Task: estimate the PBE0-D3(BJ)/SMD//B3LYP-D4 result for the aqueous oxidation of the Si-Si bond of Si(SiH3)2(OH)-SiH3 (a cluster model of silicon) by ClO⁻ (3 further explicit waters, etchant at 1 mol/L, multistep oxidation) (remark: this method missed its lab check).
Answer: complexation free energy at 25 °C (reactant complex minus separated reactants) 13.0 kJ mol⁻¹, Gibbs free energy of the first transition state (Si-O bond formation) relative to the separated reactants at 25 °C 40.5 kJ mol⁻¹, relative Gibbs energy of the intermediate (bond unbroken, 25 °C, separated reactants = 0) 30.7 kJ mol⁻¹, Gibbs energy of the second transition state relative to the separated reactants (Si-O forms, Si-Si breaks and O-Cl breaks, 25 °C) 36.6 kJ/mol and relative free energy of the product complex (PC) at 25 °C, with the sum of the isolated reactants set to zero -454.2 kJ mol⁻¹

Task: estimate the PBE0-D3(BJ)/SMD//B3LYP-D4 result for Si-H scission by F⁻(aq) (SiGeSn model cluster: Si(SiH$_3$)(SnH$_3$)(OH)-H) (3 further explicit waters, etchant at 1 mol/L) (remark: this method missed its lab check).
Answer: complexation free energy at 25 °C (reactant complex minus separated reactants) 17.4 kJ mol⁻¹ and relative free energy of the product complex (PC) at 25 °C, with the sum of the isolated reactants set to zero -33.0 kJ mol⁻¹

Task: estimate the r2SCAN-D4/SMD//B3LYP-D4 result for the aqueous cleavage of the Si-H bond of Si(OSiH3)3-H (a cluster model of silicon's native oxide) by acid hydrolysis with H3O⁺ (with 3 extra explicit water molecules and 1 M etchant, via an associative route) (remark: this method missed its lab check; probably too high, as the hydronium must stay beside the bond).
Answer: complexation free energy at 25 °C (reactant complex minus separated reactants) 38.4 kJ mol⁻¹, Gibbs free energy of the first transition state (Si-O bond formation) relative to the separated reactants at 25 °C 97.9 kJ mol⁻¹, free energy of the adduct intermediate relative to the isolated reactants at 25 °C 93.7 kJ mol⁻¹, free energy of the second transition state (Si–H bond breaking with 2 hydrogen transfers) with respect to the isolated reactants at 25 °C 119.1 kJ mol⁻¹ and relative free energy of the product complex (PC) at 25 °C, with the sum of the isolated reactants set to zero -43.8 kJ mol⁻¹

Q: What does ωB97M-V/C-PCM//B3LYP-D4 give for hydrolysis of the In–O bond in the In$_2$O$_3$ cluster model In(OH)$_2$(H$_2$O)-OIn(OH)$_2$(H$_2$O) by H2O in aqueous solution (3 extra explicit H2O, pure water, hydrolysis reaction) (remark: this method missed its lab check; includes the metal's uptake of water; the metal may hold too few waters; forms with a further bridge, which can be much lower, were left out)?
A: The complexation free energy at 25 °C (reactant complex minus separated reactants) is -59.6 kJ mol⁻¹, the free energy barrier to In–O bond breaking measured from the isolated reactants at 25 °C is -17.3 kJ mol⁻¹ and the relative free energy of the product complex (PC) at 25 °C, with the sum of the isolated reactants set to zero is -12.7 kJ mol⁻¹.

Task: estimate the LC-ωPBE-D3(BJ)/SMD//B3LYP-D4 result for hydrolysis of the In–P bond in the InP cluster model InCl$_2$(H$_2$O)-PH$_2$ by H2O in aqueous solution (3 extra explicit H2O, pure water, hydrolysis reaction) (remark: this method missed its lab check; includes the metal's uptake of water; the metal may hold too few waters).
Answer: complexation free energy at 25 °C (reactant complex minus separated reactants) 3.5 kJ mol⁻¹, free energy ΔG at 25 °C of the first activated complex, for transfer of H, taking the separated reactants as zero 65.6 kJ mol⁻¹, relative Gibbs free energy of the intermediate at 25 °C (bond not yet cleaved, nothing new on the metal centre apart from water, separated reactants = 0) 19.4 kJ mol⁻¹, free energy of the second transition state (In–P bond breaking) relative to the isolated reactants at 25 °C 35.4 kJ mol⁻¹ and relative free energy of the product complex (PC) at 25 °C, with the sum of the isolated reactants set to zero 28.7 kJ mol⁻¹

Task: estimate the ωB97M-V/C-PCM//B3LYP-D4 result for aqueous-phase scission of the silicon–germanium bond in Si(GeH$_3$)$_2$F-GeH$_3$ (a molecular model for SiGe) by HF (with 3 extra explicit water molecules and 1 M etchant, via an associative route) (remark: this method missed its lab check).
Answer: complexation free energy at 25 °C (reactant complex minus separated reactants) 32.6 kJ mol⁻¹, free energy of TS1 with respect to the isolated reactants at 25 °C (Si–F formation with 2 H transfers) 46.9 kJ mol⁻¹, free energy of the adduct intermediate relative to the isolated reactants at 25 °C 43.4 kJ mol⁻¹, ΔG(separated reactants → TS2) for Si–Ge bond cleavage with transfer of hydrogen at 25 °C 92.3 kJ mol⁻¹ and relative free energy of the product complex (PC) at 25 °C, with the sum of the isolated reactants set to zero -57.0 kJ mol⁻¹

Task: estimate the ωB97M-V/SMD//B3LYP-D4 result for the aqueous cleavage of the Si-N bond of SiCl(OH)2-NHSiH3 (a cluster model of nitride with leftover Cl) by water (associative reaction in pure water with 3 more waters included explicitly) (remark: this method missed its lab check).
Answer: complexation free energy at 25 °C (reactant complex minus separated reactants) 9.1 kJ mol⁻¹, Gibbs free energy of the first transition state (Si-O bond formation) relative to the separated reactants at 25 °C 40.0 kJ mol⁻¹, Gibbs free energy of the first intermediate (adduct) relative to the separated reactants at 25 °C 24.1 kJ mol⁻¹, relative Gibbs energy of the adduct INT2 (25 °C, separated reactants as zero) 56.8 kJ mol⁻¹, Gibbs free energy of the third intermediate (adduct) relative to the separated reactants at 25 °C -8.8 kJ mol⁻¹ and ΔG(isolated reactants → Si–N cleavage TS4) at 25 °C 7.7 kJ mol⁻¹

Task: estimate the DLPNO-CCSD(T)/CBS//B3LYP-D4 plus ωB97M-V/SMD solvation result for aqueous Si–F bond cleavage in Si(OH)$_3$-F by H2O with the assistance of NH$_3$ (with 3 extra explicit water molecules and 1 M etchant, via an associative route) (remark: this method missed its lab check).
Answer: complexation free energy at 25 °C (reactant complex minus separated reactants) 18.8 kJ mol⁻¹, Gibbs free energy of the first transition state (Si-O bond formation) relative to the separated reactants at 25 °C 42.6 kJ mol⁻¹, Gibbs free energy of the first intermediate (adduct) relative to the separated reactants at 25 °C 32.0 kJ mol⁻¹, Gibbs free energy change from the isolated reactants to the second transition state (hydrogen transfer) at 25 °C 37.5 kJ mol⁻¹, relative Gibbs energy of the adduct INT2 (25 °C, separated reactants as zero) 18.0 kJ mol⁻¹ and G(TS3, Si-F breaking) − ΣG(isolated reactants) at 25 °C 43.3 kJ mol⁻¹

Task: estimate the r2SCAN-D4/SMD//B3LYP-D4 result for the aqueous cleavage of the Zn-O bond of Zn(OH)(H2O)2-OZn(OH)(H2O)2 (a cluster model of an oxide of In, Ga, Zn or Sn, such as IGZO or ITO) by HF2⁻ with NH4⁺ (with 3 extra waters treated explicitly, 1 mol L⁻¹ preassembled etchant, metal first coordinates the incoming group) (remark: this method missed its lab check; includes the metal's uptake of water; the metal may hold too few waters; forms with a further bridge, which can be much lower, were left out).
Answer: complexation free energy at 25 °C (reactant complex minus separated reactants) -42.8 kJ mol⁻¹, Gibbs free energy of the first transition state (Zn-F bond formation) relative to the separated reactants at 25 °C -28.3 kJ mol⁻¹, Gibbs energy with respect to the infinitely separated reactants of the intermediate with the bond intact and a new group other than water coordinated to the metal at 25 °C -50.3 kJ mol⁻¹, free energy of the second transition state (Zn–O bond breaking) relative to the isolated reactants at 25 °C -13.8 kJ mol⁻¹ and relative free energy of the product complex (PC) at 25 °C, with the sum of the isolated reactants set to zero -30.9 kJ mol⁻¹

Q: What does ωB97M-V/C-PCM//B3LYP-D4 give for the cleavage of the Si–F bond in Si(OH)$_3$-F by aqueous H$_3$PO$_4$ (with 3 extra explicit water molecules and 1 M etchant, via an associative route) (remark: this method missed its lab check)?
A: The complexation free energy at 25 °C (reactant complex minus separated reactants) is 7.0 kJ mol⁻¹, the Gibbs free energy of the first transition state (Si-O bond formation) relative to the separated reactants at 25 °C is 26.8 kJ mol⁻¹, the free energy of the adduct intermediate relative to the isolated reactants at 25 °C is 25.8 kJ mol⁻¹, the ΔG(separated reactants → TS2) for Si–F bond cleavage with transfer of hydrogen at 25 °C is 71.1 kJ mol⁻¹ and the relative free energy of the product complex (PC) at 25 °C, with the sum of the isolated reactants set to zero is 35.5 kJ mol⁻¹.

Q: What does DLPNO-CCSD(T)/CBS//B3LYP-D4 plus ωB97M-V/SMD solvation give for the wet-etch reaction in which aqueous F⁻ breaks the Si-Si bond of silicon modeled as a Si(SiH$_3$)$_2$(OH)-SiH$_3$ cluster (no further explicit waters, etchant at 1 mol/L, associative path) (remark: this method missed its lab check; with so few waters the separated reactants lie too high, so the etchant seems too reactive)?
A: The complexation free energy at 25 °C (reactant complex minus separated reactants) is -38.4 kJ mol⁻¹, the Gibbs free energy of the first transition state (Si-F bond formation) relative to the separated reactants at 25 °C is -11.1 kJ mol⁻¹, the Gibbs free energy of the first intermediate (adduct) relative to the separated reactants at 25 °C is -42.7 kJ mol⁻¹, the G$_{rel}$ of the second TS (Si–Si bond rupture, 25 °C, zero at the isolated reactants) is -16.0 kJ mol⁻¹, the relative free energy of the bond-cleaved second intermediate bearing a new group on its center (25 °C, sum of isolated reactants set to zero) is -26.2 kJ mol⁻¹ and the ΔG‡ for H transfer via TS3 measured from the separated reactants at 25 °C is -23.4 kJ mol⁻¹.

Task: estimate the r2SCAN-D4/SMD//B3LYP-D4 result for hydrolysis of the Ga–P bond in the GaP cluster model Ga(OH)$_2$(H$_2$O)-PH$_2$ by H2O in aqueous solution (2 extra explicit H2O, pure water, hydrolysis reaction) (remark: this method missed its lab check; includes the metal's uptake of water; the metal may hold too few waters).
Answer: complexation free energy at 25 °C (reactant complex minus separated reactants) -14.3 kJ mol⁻¹, free energy ΔG at 25 °C of the first activated complex, for transfer of H, taking the separated reactants as zero 39.3 kJ mol⁻¹, relative Gibbs free energy of the intermediate at 25 °C (bond not yet cleaved, nothing new on the metal centre apart from water, separated reactants = 0) 11.0 kJ mol⁻¹ and relative free energy of the product complex (PC) at 25 °C, with the sum of the isolated reactants set to zero -12.8 kJ mol⁻¹

Q: What does r2SCAN-D4/SMD//B3LYP-D4 give for the cleavage of the Si–O bond by aqueous OH⁻ in the Si(OH)F$_2$-OSi(OH)$_3$ cluster model of SiO$_2$ (with 3 extra explicit water molecules and 1 M etchant, via an associative route) (remark: this method missed its lab check)?
A: The complexation free energy at 25 °C (reactant complex minus separated reactants) is -57.5 kJ mol⁻¹, the free energy of TS1 (Si–O formation with H transfer) relative to the isolated reactants at 25 °C is -18.4 kJ mol⁻¹, the free energy of the adduct intermediate relative to the isolated reactants at 25 °C is -68.4 kJ mol⁻¹, the free energy of the second transition state (Si–O bond breaking) relative to the isolated reactants at 25 °C is -16.6 kJ mol⁻¹ and the relative free energy of the product complex (PC) at 25 °C, with the sum of the isolated reactants set to zero is -60.9 kJ mol⁻¹.

Task: estimate the r2SCAN-D4/SMD//B3LYP-D4 result for the aqueous cleavage of the Si-O bond of Si(OH)3-OSi(OH)3 (a cluster model of SiO2) by HF2⁻ (3 further explicit waters, etchant at 1 mol/L, associative path) (remark: this method missed its lab check).
Answer: complexation free energy at 25 °C (reactant complex minus separated reactants) -19.2 kJ mol⁻¹, free energy of TS1 (Si–F formation with H transfer) relative to the isolated reactants at 25 °C 26.3 kJ mol⁻¹, Gibbs free energy of the first intermediate (adduct) relative to the separated reactants at 25 °C 9.1 kJ mol⁻¹, Gibbs free energy change from the isolated reactants to the second transition state (hydrogen transfer) at 25 °C 15.5 kJ mol⁻¹, relative Gibbs energy of the adduct INT2 (25 °C, separated reactants as zero) 16.4 kJ mol⁻¹ and G(TS3, Si-O breaking) − ΣG(isolated reactants) at 25 °C 24.9 kJ mol⁻¹

Task: estimate the PBE0-D3(BJ)/SMD//B3LYP-D4 result for the aqueous cleavage of the Si-Ge bond of SiH-Ge at a corner of a ten-atom cage cut from silicon and capped with H, as on a (111) face, with Si elsewhere (a cluster model of SiGe) by OH⁻ (direct reaction in 1 M etchant without forming an adduct, 3 extra explicit solvent waters) (remark: this method missed its lab check).
Answer: complexation free energy at 25 °C (reactant complex minus separated reactants) 31.2 kJ mol⁻¹, first-step Gibbs energy barrier relative to the infinitely separated reactants (Si–O bond making, Si–Ge bond breaking and H transfer, 25 °C) 55.1 kJ mol⁻¹, relative Gibbs energy ΔG of the intermediate (bond cleaved, incoming group bound to the central atom, 25 °C, separated reactants as zero) 14.7 kJ mol⁻¹, Gibbs free energy change from the isolated reactants to the second transition state (hydrogen transfer) at 25 °C 46.3 kJ mol⁻¹ and relative free energy of the product complex (PC) at 25 °C, with the sum of the isolated reactants set to zero -16.9 kJ mol⁻¹

Q: What does r2SCAN-D4/SMD//B3LYP-D4 give for hydrolysis of the Ga–As bond in the GaAs cluster model Ga(OH)$_2$(H$_2$O)-AsH$_2$ by H2O in aqueous solution (4 extra explicit H2O, pure water, hydrolysis reaction) (remark: this method missed its lab check; includes the metal's uptake of water; the metal may hold too few waters)?
A: The complexation free energy at 25 °C (reactant complex minus separated reactants) is -18.3 kJ mol⁻¹, the free energy ΔG at 25 °C of the first activated complex, for transfer of H, taking the separated reactants as zero is 51.0 kJ mol⁻¹, the relative Gibbs free energy of the intermediate at 25 °C (bond not yet cleaved, nothing new on the metal centre apart from water, separated reactants = 0) is 25.3 kJ mol⁻¹ and the relative free energy of the product complex (PC) at 25 °C, with the sum of the isolated reactants set to zero is -2.4 kJ mol⁻¹.